Task: estimate the HSE06 result for Sc4As3N (Pm-3m) (remark: doubtful: it includes the strain energy of another functional's geometry).
Answer: E_mix (ref. ScN and ScAs, both Fm-3m) 382.6 meV atom⁻¹

Task: estimate the r2SCAN result for Sc4AsN3 (Pm-3m) (remark: doubtful: the cell and its end members may not have kept one structure).
Answer: E_mix (ref. ScN and ScAs, both Fm-3m) 507.1 meV atom⁻¹

Q: What does r2SCAN give for Sc2AsN (P4/mmm) (remark: doubtful: the cell and its end members may not have kept one structure)?
A: The E_mix (ref. ScN and ScAs, both Fm-3m) is 569.3 meV atom⁻¹.